crystal  case  functional  remark  result
amorphous In2O3  O atom (bonded to 4 In; 3.44 Å from the defect) at interstitial H (charge -1; as H on metal; nearest metals In at 2.0 Å, In at 2.1 Å, In at 2.4 Å, In at 2.8 Å and In at 3.3 Å)  HSE06 on r2SCAN geometries  such values missed their lab check; a learned potential made the glass; usually not the lowest form at this charge  C_Q(¹⁷O) -2.16 MHz
amorphous InGaZnO_x (In/Ga/Zn molar ratio 2/3/1)  O atom (bonded to 1 In and 2 Ga; 3.69 Å from the defect) at interstitial H (charge +1; as a hydroxyl; nearest metals Ga at 2.4 Å, Ga at 2.7 Å, Ga at 2.7 Å, Ga at 3.4 Å and In at 3.5 Å)  DFT (r2SCAN)  such values missed their lab check; a learned potential made the glass; the sign means little, as η is near 1  C_Q(¹⁷O) 4.26 MHz; electric-field-gradient (EFG) asymmetry η 0.99